Calculated properties

compound & symmetry & case & functional & remark & result \\
\hline
RhPt & P4/mmm, no. 123 & - & HISS & - & calculated band-gap energy 0.00 eV \\
HfIr2Si2 & I4/mmm, no. 139 & keeping the HfNi2Si2 lattice & GGA-PBEsol & - & calculated band-gap energy 0.00 eV \\
AgCuPS4 & I-4, no. 82 & -3% (001) biaxial strain & r²SCAN & - & density of electronic states g(E) within roughly 0.2 eV on either side of the Fermi level 0.811 states/eV per atom; elastic strain energy 4.583 meV per atom; average of the two in-plane principal stresses (tension taken as positive) -0.920 GPa \\
CsScS2 & P63/mmc, no. 194 & - & PET-OMAD-S+D3(BJ) (machine-learned potential) & without LO-TO splitting & highest Γ-point phonon frequency 374 cm^-1 \\
TaTiRu10 & Imm2, no. 44 & - & GGA-PBEsol & - & polycrystalline longitudinal elastic wave velocity vl 6.377 km s⁻¹; isotropic aggregate VS 3.496 km s⁻¹; θD from the mean sound velocity 483.5 K \\
NbW & Amm2 & - & GGA-PBEsol & - & room-temperature resistivity 5.1 μΩ-cm \\
Ti3Cu4Ga2 & P-62m, no. 189 & - & MACE-MPA-0 (machine-learned potential) & - & isotropic shear modulus μ (Hill approximation) 53.03 GPa; VRH Young's modulus 140.1 GPa; c11 191.7 GPa; c12 95.50 GPa; c13 105.4 GPa; c33 176.4 GPa \\
Ta5Mo2 & R-3m & - & PET-OMat-S (machine-learned potential) & - & c44 60.05 GPa; Poisson's ratio (Hill) 0.385; polycrystalline longitudinal elastic wave velocity vl 4.277 km s⁻¹; isotropic aggregate VS 1.851 km s⁻¹; θD from the mean sound velocity 240.1 K \\
Zn8Te7S & P3m1 & - & GGA-PBEsol & - & electron effective mass m* 0.11 m_0 \\
Pt3Zn5 & Cmmm, no. 65 & - & MACE-MPA-0 (machine-learned potential) & - & volume 14.6 Å^3/atom \\
CsVS2 & C2/c & - & PBEsol+SOC & - & density of electronic states g(E) within roughly 0.2 eV on either side of the Fermi level 0.626 states/eV per atom; maximum atom-resolved spin moment 0.476 μ_B; maximum absolute m_orb over all atomic sites 0.003 μ_B \\
VIr2Rh & P4/mmm, no. 123 & ε_biax = +2% in the (110) plane, all other strains zero & GGA-PBEsol & - & frequency of the lowest Γ-point optical mode (negative values denote imaginary frequencies) 73.79 cm^-1 \\
GaSbNP & P3m1 & - & LDA & - & frequency of the lowest Γ-point optical mode (negative values denote imaginary frequencies) 34.61 cm^-1 \\
TiNb2N & P4/nmm & - & PET-OMat-S (machine-learned potential) & without LO-TO splitting & highest Γ-point phonon frequency 616 cm^-1 \\
Cs2KZrOBr5 & I4mm, no. 107 & - & HSE & - & ΔHf -2.05 eV atom⁻¹ \\
KPd2H & Fd-3m, no. 227 & - & PBEsol on HSE06 bands + SOC & doubtful & mean mobility of electrons over crystal directions at 300 K 70.79 cm2/V·s \\
Sc2InYN4 & P4mm & - & r²SCAN & - & calculated band-gap energy 0.80 eV \\
ZnSbP & I212121 & - & r²SCAN & - & mass density 5.333 g cm⁻³; mean NN distance 2.468 Å; a-axis length 4.495 Å; lattice parameter b 7.201 Å; c lattice constant 8.393 Å; average of the 4 shortest interatomic distances from the Sb site 2.657 Å \\
K2SiGeH6 & Pm, no. 6 & - & r²SCAN & - & volume 16.5 Å^3/atom \\
Ti2RhAl8 & P4/mmm & - & GGA-PBEsol & - & density of electronic states g(E) within roughly 0.4 eV on either side of the Fermi level 0.460 states/eV per atom; isotropic shear modulus μ (Hill approximation) 67.55 GPa; VRH Young's modulus 169.8 GPa; c11 202.4 GPa; c12 62.83 GPa; c13 77.76 GPa \\
ScSbSe & P4/nmm & +4.5% uniaxial strain along [001], other dimensions held & HISS+SOC & - & calculated band-gap energy 0.00 eV \\
V6PtNi & Pm-3, no. 200 & - & HSE12 & - & density of electronic states g(E) within roughly 0.2 eV on either side of the Fermi level 0.792 states/eV per atom \\
Ag3TaSSe3 & R3m, no. 160 & -0.75% (0001) biaxial strain & DD-RSH-CAM & - & calculated lowest direct bandgap 3.714 eV \\
Pt2Cu5Ni & I4/mmm, no. 139 & +2% (100) biaxial strain & LDA & doubtful: the average over energy may be far from the value at the Fermi level itself, and can even change the other way & density of electronic states g(E) within roughly 0.2 eV on either side of the Fermi level 0.733 states/eV per atom \\